With r2SCAN+rVV10, we obtain for ZnInAlTe2Se2 in P1 (600 K) a frequency below which heat is carried in 100 nm grains (50%) of 39 cm-1 and a frequency below which heat is carried in 100 nm grains (90%) of 73 cm-1.
Calculations on Ruddlesden–Popper Ba3Zr2O7 (300 K) with r²SCAN yield a frequency below which heat is carried in 100 nm grains (50%) of 134 cm-1 and a frequency below which heat is carried in 100 nm grains (90%) of 307 cm-1.
With r2SCAN+U, we obtain for Ga2AlVO6 in C2/c (600 K) a frequency below which heat is carried in 100 nm grains (50%) of 97 cm-1 and a frequency below which heat is carried in 100 nm grains (90%) of 275 cm-1.
Calculations on CaLaPS in R3m (300 K) with r2SCAN+rVV10 yield a frequency below which heat is carried in 100 nm grains (50%) of 85 cm-1 and a frequency below which heat is carried in 100 nm grains (90%) of 173 cm-1.
With r2SCAN+U, we obtain for o-HoMnO3 (600 K) a frequency below which heat is carried in 100 nm grains (50%) of 77 cm-1 and a frequency below which heat is carried in 100 nm grains (90%) of 451 cm-1.
Calculations on AgAuP3 in C2/m (300 K) with r²SCAN yield a frequency below which heat is carried in 100 nm grains (50%) of 84 cm-1 and a frequency below which heat is carried in 100 nm grains (90%) of 207 cm-1.
With r2SCAN+rVV10, we obtain for MgCdSe2 in I-42d (at 300 K) a frequency below which heat is carried in 100 nm grains (50%) of 39 cm-1 and a frequency below which heat is carried in 100 nm grains (90%) of 111 cm-1.
With r2SCAN+U, we obtain for MnNb4O12 in P1 (300 K) a frequency below which heat is carried in 100 nm grains (50%) of 71 cm-1 and a frequency below which heat is carried in 100 nm grains (90%) of 166 cm-1.